Calculated properties

1. CdBe2ZnS4 (cadmium beryllium zinc sulfide) (P3m1, #156): SevenNet-l3i5 (machine-learned potential) (remark: without LO-TO splitting) maximum zone-center phonon frequency (no LO-TO splitting) 625 cm⁻¹
2. Mg2PbBe2Te5 (magnesium lead beryllium telluride) (R3m, #160): PET-MAD-S 1.6 (machine-learned potential) (remark: without LO-TO splitting) maximum zone-center phonon frequency (no LO-TO splitting) 443 cm⁻¹
3. MgAs2O6 (P-421m, #113): SevenNet-0 (machine-learned potential) (remark: without LO-TO splitting) maximum zone-center phonon frequency (no LO-TO splitting) 863 cm⁻¹
4. Pb2ZrO6 (lead zirconium oxide) (P-3m1, #164): MACE-MPA-0 (machine-learned potential) (remark: without LO-TO splitting) maximum zone-center phonon frequency (no LO-TO splitting) 473 cm⁻¹
5. Tl4SSe (C2/m): rVV10 (remark: without LO-TO splitting) maximum zone-center phonon frequency (no LO-TO splitting) 168 cm⁻¹
6. RbZnP (rubidium zinc phosphide) (P-6m2, #187): PET-MAD-S 1.6 (machine-learned potential) (remark: without LO-TO splitting) maximum zone-center phonon frequency (no LO-TO splitting) 313 cm⁻¹
7. Ba4Zr3O10 (barium zirconium oxide) (I4/mmm, #139): rigid-ion Morse (force field) (remark: without LO-TO splitting) maximum zone-center phonon frequency (no LO-TO splitting) 827 cm⁻¹
8. Mg8SnSi3O16 (Pm, #6): rigid-ion Morse (force field) (remark: without LO-TO splitting) maximum zone-center phonon frequency (no LO-TO splitting) 896 cm⁻¹
9. Cu-In-Sn compound CuInSn6 (R-3, #148): DFT (PBEsol) (remark: without LO-TO splitting) maximum zone-center phonon frequency (no LO-TO splitting) 188 cm⁻¹
10. K2ZrF4Br2 (I4/mmm, #139): SevenNet-0 (machine-learned potential) (remark: without LO-TO splitting) maximum zone-center phonon frequency (no LO-TO splitting) 519 cm⁻¹
11. Au2AgCu2Ga2 (C2/m): PET-OMAD-S (machine-learned potential) (remark: without LO-TO splitting) maximum zone-center phonon frequency (no LO-TO splitting) 187 cm⁻¹
12. aluminium monoselenide (AlSe), sheet, in-plane strain: +1%, biaxial: DFT (PBEsol) (remark: without LO-TO splitting) maximum zone-center phonon frequency (no LO-TO splitting) 453 cm⁻¹
13. Ta3Hg (Pm-3n): vdW-DF-cx (remark: without LO-TO splitting) maximum zone-center phonon frequency (no LO-TO splitting) 209 cm⁻¹
14. NbSi3C2Ge2 (P-4m2, #115): SevenNet-l3i5 (machine-learned potential) (remark: without LO-TO splitting) maximum zone-center phonon frequency (no LO-TO splitting) 850 cm⁻¹
15. WMo5N3 (P3m1): DFT (PBEsol) (remark: without LO-TO splitting) maximum zone-center phonon frequency (no LO-TO splitting) 638 cm⁻¹
16. Co-Fe-Ni compound Co2FeNi6 (C2/m, #12): MACE-MPA-0 (machine-learned potential) (remark: without LO-TO splitting) maximum zone-center phonon frequency (no LO-TO splitting) 252 cm⁻¹
17. PbCuPt2O6 (lead copper platinum oxide) (Cmmm, #65): MACE-MPA-0 (machine-learned potential) (remark: without LO-TO splitting) maximum zone-center phonon frequency (no LO-TO splitting) 540 cm⁻¹
18. OsPt4Ni3 (I4/mmm): MACE-MPA-0 (machine-learned potential) (remark: without LO-TO splitting) maximum zone-center phonon frequency (no LO-TO splitting) 216 cm⁻¹
19. Ag-Cu-In compound AgCuIn (P-6m2, #187): PET-MAD-S 1.6 (machine-learned potential) (remark: without LO-TO splitting) maximum zone-center phonon frequency (no LO-TO splitting) 190 cm⁻¹
20. Ti-Nb-Fe-Ru compound Ti6Nb3FeRu2 (Cmmm, #65): PET-OMat-S (machine-learned potential) (remark: without LO-TO splitting) maximum zone-center phonon frequency (no LO-TO splitting) 296 cm⁻¹
21. K2PbHfSe4 (potassium lead hafnium selenide) (P2/m, #10): PET-OMat-S (machine-learned potential) (remark: without LO-TO splitting) maximum zone-center phonon frequency (no LO-TO splitting) 175 cm⁻¹
22. Cu5Li4 (I4/mmm): PET-OMat-S (machine-learned potential) (remark: without LO-TO splitting) maximum zone-center phonon frequency (no LO-TO splitting) 454 cm⁻¹
23. Pt-Co-Ni compound PtCoNi6 (Pmm2, #25): MACE-MPA-0 (machine-learned potential) (remark: without LO-TO splitting) maximum zone-center phonon frequency (no LO-TO splitting) 266 cm⁻¹
24. Pt-Zn-Ni compound PtZn7Ni (Fmm2, #42): MACE-MPA-0 (machine-learned potential) (remark: without LO-TO splitting) maximum zone-center phonon frequency (no LO-TO splitting) 178 cm⁻¹
25. Cd3Zn3SeTe5 (P3m1, #156): PET-MAD-S 1.6 (machine-learned potential) (remark: without LO-TO splitting) maximum zone-center phonon frequency (no LO-TO splitting) 216 cm⁻¹
26. Sr2Lu2O5 (strontium lutetium oxide) (P4/mmm, #123): SOGGA (remark: without LO-TO splitting) maximum zone-center phonon frequency (no LO-TO splitting) 742 cm⁻¹
27. diarsenic triselenide (As2Se3), sheet, in-plane strain: +1.2%, biaxial: r2SCAN meta-GGA (remark: without LO-TO splitting) maximum zone-center phonon frequency (no LO-TO splitting) 261 cm⁻¹
28. Sb3Se3O (P63/m, #176): SevenNet-0 (machine-learned potential) (remark: without LO-TO splitting) maximum zone-center phonon frequency (no LO-TO splitting) 302 cm⁻¹
29. KLu2NbO6 (potassium lutetium niobium oxide) (P21/c, #14): DFT (PBEsol) (remark: without LO-TO splitting) maximum zone-center phonon frequency (no LO-TO splitting) 757 cm⁻¹
30. BaMgAg2As2O8 (P-3, #147): MACE-MPA-0 (machine-learned potential) (remark: without LO-TO splitting) maximum zone-center phonon frequency (no LO-TO splitting) 829 cm⁻¹
31. Cu3GaTe4 (copper gallium telluride) (I-42m, #121): DFT (PBEsol) (remark: without LO-TO splitting) maximum zone-center phonon frequency (no LO-TO splitting) 199 cm⁻¹
32. Zr-Fe-Ir compound Zr4FeIr3 (I4/mmm, #139): r2SCAN meta-GGA (remark: without LO-TO splitting) maximum zone-center phonon frequency (no LO-TO splitting) 257 cm⁻¹